First-principles data

Q: What does DFT (r2SCAN) give for an O atom (bonded to 2 In and 2 Zn; 2.71 Å from the defect) at an O vacancy holding two H (charge +2; as one H on metal and a hydroxyl; the missing O was bonded to 2 In and 2 Zn; nearest metals Zn at 2.0 Å, In at 2.1 Å, In at 2.6 Å, Zn at 3.0 Å and Zn at 3.0 Å) in amorphous In-Zn oxide (In:Zn = 1:2) (remark: not checked against measurements; a learned potential made the glass; without the cell's charged background, about 0.2 eV higher per unit of positive charge; with the core hole its sign may differ)?
A: The O 1s binding energy shift without final-state effects, relative to the O average in the defect-free film is 0.86 eV and the O 1s BE shift (initial state only, same atom, defective minus pristine) is 0.10 eV.

Q: What does DFT (r2SCAN) give for an O atom (bonded to 3 In; 3.06 Å from the defect) at an O vacancy (charge +2; the missing O was bonded to 1 In and 2 Zn; nearest metals In at 2.4 Å, Zn at 2.4 Å, Zn at 2.7 Å, In at 3.6 Å and In at 3.7 Å) in non-crystalline In-Zn oxide of metal composition In:Zn = 5:1 (remark: not checked against measurements; a learned potential made the glass; without the cell's charged background, about 0.2 eV higher per unit of positive charge; with the core hole its sign may differ)?
A: The O 1s binding energy shift without final-state effects, relative to the O average in the defect-free film is 0.44 eV and the O 1s BE shift (initial state only, same atom, defective minus pristine) is 0.55 eV.

Q: What does DFT (r2SCAN) give for an O atom (bonded to 1 In, 1 Ga and 1 Zn; 3.54 Å from the defect) at interstitial H (charge +1; as a hydroxyl; nearest metals Zn at 2.5 Å, In at 2.7 Å, Ga at 3.2 Å, Ga at 3.4 Å and Zn at 3.5 Å) in amorphous InGaZnO4 of low density (5.24 g/cm³) (remark: not checked against measurements; a learned potential made the glass; without the cell's charged background, about 0.2 eV higher per unit of positive charge; with the core hole its sign may differ)?
A: The O 1s binding energy shift without final-state effects, relative to the O average in the defect-free film is -0.01 eV and the O 1s BE shift (initial state only, same atom, defective minus pristine) is 0.12 eV.

Q: What does DFT (r2SCAN) give for an O atom (neighbours Ga at 1.87 Å (which has 4 O), Zn at 1.95 Å (4 O), Zn at 2.01 Å (4 O), Zn at 2.05 Å (4 O)) in non-crystalline Ga-Zn oxide of metal composition Ga:Zn = 1:2 (quenched structure 1, no defects) (remark: not checked against measurements; a learned potential made the glass)?
A: The O 1s binding energy shift without final-state effects, relative to the O average in the defect-free film is 0.46 eV.

Q: What does DFT (r2SCAN) give for an O atom (bonded to 1 In, 1 Ga and 2 Zn; 3.38 Å from the defect) at interstitial H (charge +1; as a hydroxyl; nearest metals Ga at 2.4 Å, In at 2.6 Å, In at 2.6 Å, Zn at 2.7 Å and Zn at 2.9 Å) in amorphous 1:3:6 indium-gallium-zinc oxide (remark: not checked against measurements; a learned potential made the glass; without the cell's charged background, about 0.2 eV higher per unit of positive charge; with the core hole its sign may differ)?
A: The O 1s binding energy shift without final-state effects, relative to the O average in the defect-free film is 0.13 eV and the O 1s BE shift (initial state only, same atom, defective minus pristine) is 0.13 eV.

Q: What does DFT (r2SCAN) give for an O atom (bonded to 1 Ga and 3 Zn; to 2 Ga and 2 Zn without the defect; 2.19 Å from the defect) at an O vacancy (charge +2; the missing O was bonded to 1 Ga and 3 Zn; nearest metals Zn at 2.1 Å, Zn at 2.2 Å, Zn at 2.3 Å, Ga at 2.4 Å and Zn at 3.5 Å) in amorphous Ga-Zn oxide (Ga:Zn = 1:5) (remark: not checked against measurements; a learned potential made the glass; includes a lasting rearrangement of the glass; without the cell's charged background, about 0.2 eV higher per unit of positive charge; with the core hole its sign may differ)?
A: The O 1s binding energy shift without final-state effects, relative to the O average in the defect-free film is 0.44 eV and the O 1s BE shift (initial state only, same atom, defective minus pristine) is -0.32 eV.

Task: estimate the DFT (r2SCAN) result for an O atom (bonded to 3 Ga; 3.97 Å from the defect) at interstitial H (charge -1; as H on metal; nearest metals Ga at 1.6 Å, Ga at 2.1 Å, Ga at 3.0 Å, Ga at 3.1 Å and Zn at 3.3 Å) in non-crystalline Ga-Zn oxide of metal composition Ga:Zn = 5:1 (remark: not checked against measurements; a learned potential made the glass; usually not the lowest form at this charge; includes a lasting rearrangement of the glass; without the cell's charged background, about 0.2 eV higher per unit of positive charge; with the core hole its sign may differ).
Answer: O 1s binding energy shift without final-state effects, relative to the O average in the defect-free film -0.14 eV and O 1s BE shift (initial state only, same atom, defective minus pristine) -0.28 eV

Q: What does DFT (r2SCAN) give for an O atom (bonded to 2 In, 1 Ga and 1 Zn; to 1 In, 1 Ga and 1 Zn without the defect; 3.91 Å from the defect) at an O vacancy (charge 0; the missing O was bonded to 2 In and 2 Ga; nearest metals In at 1.9 Å, Ga at 2.2 Å, In at 2.3 Å, Ga at 2.4 Å and In at 2.9 Å) in amorphous In-Ga-Zn oxide (In:Ga:Zn = 3:2:1) (remark: not checked against measurements; a learned potential made the glass; with the core hole its sign may differ)?
A: The O 1s binding energy shift without final-state effects, relative to the O average in the defect-free film is 0.69 eV and the O 1s BE shift (initial state only, same atom, defective minus pristine) is 0.29 eV.

Task: estimate the DFT (r2SCAN) result for an O atom (bonded to 2 Ga and 1 Zn; 3.91 Å from the defect) at interstitial H (charge -1; as H on metal; nearest metals Ga at 1.6 Å, Ga at 2.2 Å, Ga at 3.0 Å, Zn at 3.1 Å and Zn at 3.3 Å) in non-crystalline Ga-Zn oxide of metal composition Ga:Zn = 1:1 (remark: not checked against measurements; a learned potential made the glass; usually not the lowest form at this charge; without the cell's charged background, about 0.2 eV higher per unit of positive charge; with the core hole its sign may differ).
Answer: O 1s binding energy shift without final-state effects, relative to the O average in the defect-free film -0.14 eV and O 1s BE shift (initial state only, same atom, defective minus pristine) -0.24 eV

Q: What does DFT (r2SCAN) give for an O atom (bonded to 4 Zn; 3.05 Å from the defect) at an O vacancy holding one H (charge -1; as H on metal; the missing O was bonded to 2 In and 2 Zn; nearest metals Zn at 1.9 Å, In at 2.1 Å, In at 2.1 Å, Zn at 2.5 Å and In at 3.2 Å) in amorphous In-Ga-Zn oxide (In:Ga:Zn = 5:1:6) (remark: not checked against measurements; a learned potential made the glass; it may ionize in a larger cell; metals trap two of the electrons, and in HSE06 such forms are almost never as stable as charge +1; without the cell's charged background, about 0.2 eV higher per unit of positive charge; with the core hole its sign may differ)?
A: The O 1s binding energy shift without final-state effects, relative to the O average in the defect-free film is 0.14 eV and the O 1s BE shift (initial state only, same atom, defective minus pristine) is 0.15 eV.

Q: What does DFT (r2SCAN) give for an O atom (bonded to 4 Zn; to 5 Zn without the defect; 3.97 Å from the defect) at interstitial H (charge -1; as a hydroxyl; nearest metals Zn at 2.3 Å, Zn at 2.3 Å, Zn at 2.6 Å, Zn at 2.7 Å and Zn at 2.9 Å) in non-crystalline In-Zn oxide of metal composition In:Zn = 1:5 (remark: not checked against measurements; a learned potential made the glass; it may ionize in a larger cell; metals trap two of the electrons, and in HSE06 such forms are almost never as stable as charge +1; without the cell's charged background, about 0.2 eV higher per unit of positive charge; with the core hole its sign may differ)?
A: The O 1s binding energy shift without final-state effects, relative to the O average in the defect-free film is -0.70 eV and the O 1s BE shift (initial state only, same atom, defective minus pristine) is 0.08 eV.

Task: estimate the DFT (r2SCAN) result for an O atom (bonded to 2 In and 1 Ga; 2.98 Å from the defect) at an O vacancy (charge 0; the missing O was bonded to 2 In and 1 Ga; nearest metals Ga at 1.6 Å, In at 2.0 Å, In at 2.2 Å, Ga at 3.0 Å and In at 3.5 Å) in non-crystalline In-Ga oxide of metal composition In:Ga = 3:1 (remark: not checked against measurements; a learned potential made the glass; with the core hole its sign may differ).
Answer: O 1s binding energy shift without final-state effects, relative to the O average in the defect-free film 0.01 eV and O 1s BE shift (initial state only, same atom, defective minus pristine) 0.18 eV

Task: estimate the DFT (r2SCAN) result for an O atom (bonded to 3 In and 1 Zn; 3.06 Å from the defect) at an O vacancy (charge 0; the missing O was bonded to 2 In and 1 Ga; nearest metals Ga at 1.6 Å, In at 1.9 Å, In at 2.6 Å, In at 3.5 Å and In at 3.7 Å) in amorphous In-Ga-Zn oxide (In:Ga:Zn = 3:1:1) (remark: not checked against measurements; a learned potential made the glass; it may ionize in a larger cell; with the core hole its sign may differ).
Answer: O 1s binding energy shift without final-state effects, relative to the O average in the defect-free film -0.46 eV and O 1s BE shift (initial state only, same atom, defective minus pristine) -0.04 eV

Task: estimate the DFT (r2SCAN) result for an O atom (bonded to 3 In and 1 Zn; to 3 In and 1 Ga without the defect; 1.74 Å from the defect) at an O vacancy (charge +2; the missing O was bonded to 3 In and 1 Zn; nearest metals Zn at 1.9 Å, In at 1.9 Å, In at 2.6 Å, In at 2.9 Å and In at 3.0 Å) in amorphous In-Ga-Zn oxide (In:Ga:Zn = 3:1:2) (remark: not checked against measurements; a learned potential made the glass; without the cell's charged background, about 0.2 eV higher per unit of positive charge; with the core hole its sign may differ).
Answer: O 1s binding energy shift without final-state effects, relative to the O average in the defect-free film 0.12 eV and O 1s BE shift (initial state only, same atom, defective minus pristine) -0.68 eV

Task: estimate the DFT (r2SCAN) result for an O atom (bonded to 2 Ga and 1 Zn; 3.24 Å from the defect) at an O vacancy holding one H (charge +1; as H on metal; the missing O was bonded to 1 In, 1 Ga and 1 Zn; nearest metals Zn at 1.8 Å, In at 2.2 Å, Ga at 2.7 Å, Zn at 3.3 Å and Zn at 3.7 Å) in amorphous 1:3:2 indium-gallium-zinc oxide (remark: not checked against measurements; a learned potential made the glass; without the cell's charged background, about 0.2 eV higher per unit of positive charge; with the core hole its sign may differ).
Answer: O 1s binding energy shift without final-state effects, relative to the O average in the defect-free film 0.07 eV and O 1s BE shift (initial state only, same atom, defective minus pristine) 0.04 eV

Q: What does DFT (r2SCAN) give for an O atom (bonded to 4 In; 3.73 Å from the defect) at interstitial H (charge -1; as a hydroxyl; nearest metals In at 2.6 Å, In at 2.7 Å, In at 2.7 Å, In at 3.2 Å and In at 3.2 Å) in non-crystalline In$_2$O$_3$ (remark: not checked against measurements; a learned potential made the glass; it may ionize in a larger cell; metals trap two of the electrons, and in HSE06 such forms are almost never as stable as charge +1; includes a lasting rearrangement of the glass; without the cell's charged background, about 0.2 eV higher per unit of positive charge; with the core hole its sign may differ)?
A: The O 1s binding energy shift without final-state effects, relative to the O average in the defect-free film is 0.04 eV and the O 1s BE shift (initial state only, same atom, defective minus pristine) is -0.08 eV.

Q: What does DFT (r2SCAN) give for an O atom (bonded to 3 Ga; 2.92 Å from the defect) at interstitial H (charge -1; as H on metal; nearest metals Ga at 1.7 Å, In at 2.0 Å, Ga at 3.1 Å, Ga at 3.2 Å and Ga at 3.2 Å) in non-crystalline In-Ga oxide of metal composition In:Ga = 1:5 (remark: not checked against measurements; a learned potential made the glass; usually not the lowest form at this charge; includes a lasting rearrangement of the glass; without the cell's charged background, about 0.2 eV higher per unit of positive charge; with the core hole its sign may differ)?
A: The O 1s binding energy shift without final-state effects, relative to the O average in the defect-free film is 0.08 eV and the O 1s BE shift (initial state only, same atom, defective minus pristine) is -0.03 eV.

Task: estimate the DFT (r2SCAN) result for an O atom (bonded to 1 In, 1 Ga and 1 Zn; 2.69 Å from the defect) at an O vacancy (charge +2; the missing O was bonded to 3 In; nearest metals In at 2.3 Å, In at 2.5 Å, In at 2.7 Å, Ga at 3.3 Å and Ga at 3.9 Å) in amorphous 1:2:1 indium-gallium-zinc oxide (remark: not checked against measurements; a learned potential made the glass; without the cell's charged background, about 0.2 eV higher per unit of positive charge; with the core hole its sign may differ).
Answer: O 1s binding energy shift without final-state effects, relative to the O average in the defect-free film 0.69 eV and O 1s BE shift (initial state only, same atom, defective minus pristine) 0.57 eV

Q: What does DFT (r2SCAN) give for an O atom (bonded to 2 In and 1 Ga; 2.93 Å from the defect) at an O vacancy holding one H (charge +1; as H on metal; the missing O was bonded to 3 In and 1 Ga; nearest metals In at 2.0 Å, Ga at 2.0 Å, In at 2.7 Å, In at 3.3 Å and Ga at 3.6 Å) in amorphous In-Ga-Zn oxide (In:Ga:Zn = 2:1:1) (remark: not checked against measurements; a learned potential made the glass; without the cell's charged background, about 0.2 eV higher per unit of positive charge; with the core hole its sign may differ)?
A: The O 1s binding energy shift without final-state effects, relative to the O average in the defect-free film is -0.11 eV and the O 1s BE shift (initial state only, same atom, defective minus pristine) is 0.04 eV.

Q: What does DFT (r2SCAN) give for an O atom (bonded to 4 In; 3.62 Å from the defect) at interstitial H (charge -1; as a hydroxyl; nearest metals Ga at 2.4 Å, In at 2.6 Å, In at 2.7 Å, In at 2.8 Å and In at 3.2 Å) in amorphous 4:1:1 indium-gallium-zinc oxide (remark: not checked against measurements; a learned potential made the glass; metals trap two of the electrons, and in HSE06 such forms are almost never as stable as charge +1; includes a lasting rearrangement of the glass; without the cell's charged background, about 0.2 eV higher per unit of positive charge; with the core hole its sign may differ)?
A: The O 1s binding energy shift without final-state effects, relative to the O average in the defect-free film is 0.34 eV and the O 1s BE shift (initial state only, same atom, defective minus pristine) is 0.21 eV.

Task: estimate the DFT (r2SCAN) result for an O atom (of a hydroxyl; neighbours Zn at 2.05 Å (which has 4 O), Zn at 2.05 Å (4 O), Zn at 2.15 Å (4 O); H at 0.987 Å; 0.99 Å from the defect) at interstitial H (charge +1; as a hydroxyl; nearest metals Zn at 2.5 Å, Zn at 2.5 Å, Zn at 2.6 Å, Zn at 2.7 Å and Ga at 3.2 Å) in amorphous In-Ga-Zn oxide (In:Ga:Zn = 1:1:4) (remark: not checked against measurements; a learned potential made the glass; without the cell's charged background, about 0.2 eV higher per unit of positive charge; with the core hole its sign may differ).
Answer: O 1s binding energy shift without final-state effects, relative to the O average in the defect-free film 1.13 eV and O 1s BE shift (initial state only, same atom, defective minus pristine) 1.49 eV

Q: What does DFT (r2SCAN) give for an O atom (bonded to 4 In; 2.68 Å from the defect) at an O vacancy (charge +2; the missing O was bonded to 4 In; nearest metals In at 2.3 Å, In at 2.4 Å, In at 2.4 Å, In at 2.8 Å and In at 3.4 Å) in amorphous In-Ga-Zn oxide (In:Ga:Zn = 10:1:1) (remark: not checked against measurements; a learned potential made the glass; without the cell's charged background, about 0.2 eV higher per unit of positive charge; with the core hole its sign may differ)?
A: The O 1s binding energy shift without final-state effects, relative to the O average in the defect-free film is 0.43 eV and the O 1s BE shift (initial state only, same atom, defective minus pristine) is 0.43 eV.

Q: What does DFT (r2SCAN) give for an O atom (bonded to 2 In and 1 Ga; 2.85 Å from the defect) at an O vacancy (charge 0; the missing O was bonded to 1 In and 2 Ga; nearest metals Ga at 1.4 Å, Ga at 1.6 Å, In at 2.6 Å, In at 3.8 Å and In at 3.9 Å) in non-crystalline In-Ga oxide of metal composition In:Ga = 1:1 (remark: not checked against measurements; a learned potential made the glass; with the core hole its sign may differ)?
A: The O 1s binding energy shift without final-state effects, relative to the O average in the defect-free film is -0.05 eV and the O 1s BE shift (initial state only, same atom, defective minus pristine) is 0.23 eV.

Q: What does DFT (r2SCAN) give for an O atom (neighbours Ga at 1.85 Å (which has 4 O), Ga at 1.87 Å (4 O), Zn at 2.09 Å (3 O); 3.16 Å from the defect) at an O vacancy (charge 0; the missing O was bonded to 1 In, 1 Ga and 2 Zn; nearest metals Zn at 1.6 Å, Ga at 1.8 Å, Zn at 1.8 Å, In at 2.9 Å and Zn at 3.4 Å) in amorphous In-Ga-Zn oxide (In:Ga:Zn = 2:1:2) (remark: not checked against measurements; a learned potential made the glass; with the core hole its sign may differ)?
A: The O 1s binding energy shift without final-state effects, relative to the O average in the defect-free film is 0.10 eV and the O 1s BE shift (initial state only, same atom, defective minus pristine) is -0.31 eV.